[PBEsol] Y4Zn2Al (space group R-3m): compression modulus = 52 GPa
[r²SCAN] MoNi3Ag4 (space group R3m): electronic density of states near the Fermi level (within about 0.2 eV) = 0.741 states/eV per atom, spin polarization ratio near the Fermi energy = -37.63 %, maximum spin magnetic moment on a single atom = 0.812 μB
[SCAN] SnTi3C2Se2 (space group P3m1), at 6 GPa: electronic density of states near the Fermi level (within about 0.2 eV) = 0.362 states/eV per atom
[PET-OMat-S (machine-learned potential)] PdCuAuIn (space group Pmmm): compression modulus = 123 GPa
[HSE06] Pb5Ge6C (space group Pm): volume = 25.2 Å³ per atom
[r²SCAN] BaSrCa2Zn4Ge4 (space group C2/m): E_form = -0.61 eV/atom
[OFR2] Pd2NiSi2 (space group P3m1): calculated Eg = 0.00 eV
[r²SCAN] Al2Zr2Se3S3 (space group Pm), fixed Sc2Zr2Se3S3 cell: avg. NN distance rNN = 2.551 Å, mean distance d_avg of the 6 nearest atoms from the Al site = 2.549 Å
[PBEsol] Cu4Lu4Se7S (space group Imm2): E_form = -0.97 eV/atom
[LDA] Co3Ni7 (space group Amm2): magnetization M = 0.92 μ_B/atom
[rVV10] Xe (space group P6_3/mmc), -3.6% equibiaxial strain in (0001), other strain components zero: strain energy Es = 8.847 meV/atom, average in-plane normal stress (+ tensile, − compressive) = -0.773 GPa
[PBEsol] MnP-type VS: E_form = -1.05 eV/atom [experimental value: VS (phase not stated): formation enthalpy -45 kcal/mol (298 K)]
[OFR2] RuNi6Cu (space group P4/mmm) (remark: doubtful: it includes the strain energy of another functional's geometry): E_form = 0.07 eV/atom
[HSE06] CaTiN2 (space group Pmmn): calculated Eg (direct) = 1.825 eV
[PBEsol] Mg3TaAu4 (space group P4/mmm): E_form = -0.43 eV/atom
[BEEF-vdW] LuSe (space group P6_3/mmc), fixed LuTe cell: electronic density of states near the Fermi level (within about 0.2 eV) = 0.429 states/eV per atom